First-principles data

compound	space group	system	functional	remark	result
GaAlS3	Cmc21	two-dimensional (2D) nanosheet, 1 layer	HSE06+D3	-	valence band maximum below the vacuum level 7.42 eV
In5N2P3	Cm	(010) facet, 7.8 Å film	hybrid DFT (HSE06)	-	valence band maximum below the vacuum level 5.73 eV
BeZn2SeTe2	P3m1	-	PET-OMAD-S (machine-learned potential)	-	elastic tensor component C44 24.60 GPa; Poisson's ratio (Voigt–Reuss–Hill average) 0.279; isotropic aggregate VP 4.146 km/s; aggregate shear-wave velocity VS 2.295 km/s; elastic Debye temperature θD 263.4 K
Pd8AgZn2	Immm	(001) facet, 11.9 Å film	hybrid DFT (HSE06)	doubtful: it includes the strain energy of another functional's geometry	surface energy σ 1.45 J/m2
ScAsS3	Pnma	Sn substituting for As, 1 in 8	mBEEF	-	net magnetic moment of the simulation cell (spin only) 1 μB; largest single-site spin moment (m_max) 0.280 μB
Pb6Te3SeS2	Pmmm	-	DFT-LDA	-	formation enthalpy -0.43 eV atom⁻¹
CuIrS2	P21/m	(110) facet, 12.2 Å film	vdW-DF2	-	valence band maximum below the vacuum level 5.59 eV
orthorhombic PtSi	Pnma	Cu substituting for Pt, 1 in 16	DFT (r2SCAN)	-	electronic DOS in a window of about ±0.4 eV centered on the Fermi energy 0.246 states/eV per atom
MgV2Cl6	C2/m	two-dimensional (2D) nanosheet, 2 layers	HSE06+D3(BJ)	not the ground state	conduction-band effective mass 0.88 mₑ
Mn2Co2SiGe	P-6m2	(11-20) surface, 6.0 Å film	hybrid DFT (HSE06)	-	net magnetization 1.77 μ_B/atom
SrLaCoH6	F-43m	(110) facet, 5.1 Å film	DFT-LDA	-	work function φ 2.89 eV
Mn3CrGa2	Amm2	-	TPSS	doubtful: it includes the strain energy of another functional's geometry	formation energy referenced to the I4/mmm phases of Mn2Ga and Cr2Ga -15.90 meV per atom
HfTa2WC4	P2/m	-	MACE-MPA-0 (machine-learned potential)	-	elastic Debye temperature θD 554.9 K
KMnF2Cl2	C2/m	neutral F vacancy, 24-atom cell	DD-RSH-CAM	not the ground state	theoretical widest band gap in the vicinity of the Fermi level 4.865 eV; theoretical HOMO-LUMO energy gap ΔEHL 4.865 eV; net magnetic moment of the simulation cell (spin only) 17 μB; largest single-site spin moment (m_max) 4.300 μB
La2PtCu3	Fmmm	Au substituting for Pt, 1 in 6	r²SCAN+SOC	doubtful: it includes the strain energy of another functional's geometry	substitutional energy 0.50 eV
CaSb2F12	P-1	-	HISS+SOC	-	theoretical band gap Eg 8.72 eV